Calculated properties

At the BLYP level, Mg4YSe5 [I4/mmm] shows a DOS within ~0.2 eV of E<sub>F</sub> of 0.210 states/eV per atom.